Calculated properties

When the reaction AlH3(N(CH3)3)* → AlH3* + N(CH3)3* on Mo(110) precovered with 2.3 acac per nm² (1.75 nm² cell, acac: acetylacetonate) is calculated with optB88-vdW//rev-vdW-DF2 (remark: the same calculation in rev-vdW-DF2 missed its lab check on clean surfaces' barriers; the layer has a lower arrangement that the search missed; only an estimate, as no saddle converged), the ETS − E(gas-phase reactant) is -1.30 eV.
When CH3OH* → CH3O* + H* on Ru(0001) at a precoverage of 1.3 COD per nm² (1.59 nm² cell, cod: 1,5-cyclooctadiene) is calculated with rev-vdW-DF2 (remark: this method missed its lab check on clean surfaces' barriers; any barrier to entering the layer is left out), the ETS − E(gas-phase reactant) is -0.06 eV.